Computed values

Au₂ZnIn₃ [Pn3̄m, No. 224], lattice fixed to that of Au₂Al₃Zn; r²SCAN; bulk modulus: 219 GPa
Cs₂AgSiBr₅Cl [I4mm, No. 107]; PBEsol; bulk modulus: 30 GPa